Q: What does DFT-r2SCAN give for Re on Al's site in InAl7N8 in Cm (an ordered alloy, on the 4b site with 4 N neighbours at a mean 1.90 Å) (remark: the spin is unsure)?
A: The local magnetic moment on the Re atom in charge state +3, within its PAW sphere is 0.73 μB, the local magnetic moment on the Re atom in charge state +2, within its PAW sphere is 1.49 μB, the local magnetic moment on the Re atom in charge state +1, within its PAW sphere is 0.84 μB and the local magnetic moment on the Re atom in charge state -1, within its PAW sphere is 3.37 μB.

Task: estimate the DFT-r2SCAN result for Re$_{\mathrm{Al}}$ in AlAs (remark: the spin is unsure).
Answer: local magnetic moment on the Re atom in charge state -1, within its PAW sphere 0.50 μB